Calculated properties

Q: What does PBEsol give for InC (space group P6₃mc)?
A: The mean density of states in a window of roughly ±0.2 eV centred on E_F is 0.649 states/eV per atom and the mean carrier speed at the Fermi energy is 4.987 10⁵ m/s.